Simulation summary

Calculations on SnTaNbSO5 (#8) with revTPSS (remark: doubtful: it includes the strain energy of another functional's geometry) yield an enthalpy of mixing ΔH_mix from the Cm end members SnTaNbO6 and SnTaNbS6 of 20.99 meV atom⁻¹.
With SevenNet-0 (machine-learned potential), we obtain for SnTaNbS5O (#8) (remark: doubtful: the cell and its end members may not have kept one structure) an enthalpy of mixing ΔH_mix from the Cm end members SnTaNbO6 and SnTaNbS6 of -4.835 meV atom⁻¹.